{"compound": "Sn2SiGe2", "space_group": "R3m", "system": "at 4 GPa", "method": "r²SCAN", "remark": "without LO-TO splitting", "top optical phonon [cm-1]": 391}
{"compound": "F6RbTa", "space_group": "No. 225", "method": "PET-MAD-S 1.6+D3(BJ) (machine-learned potential)", "remark": "without LO-TO splitting", "top optical phonon [cm-1]": 685}
{"compound": "Cs2F6FrSc", "space_group": "No. 87", "method": "PET-MAD-S 1.6 (machine-learned potential)", "remark": "doubtful: the cell and its end members may not have kept one structure", "energy of mixing from Fr3ScF6 and Cs3ScF6 in the I4/m structure [meV/atom]": 12.52}
{"compound": "AsCdInS", "space_group": "No. 160", "system": "+1.5% uniaxial deformation along [0001], cell otherwise fixed", "method": "r²SCAN+D4", "calculated smallest direct gap [eV]": 0.419}